Calculated properties

1. HfSn3S5Se3 (Pm, #6): r2SCANh (remark: doubtful: the step to a band edge, which was taken from another method's bands, may not hold here) theoretical energy gap 0.5 eV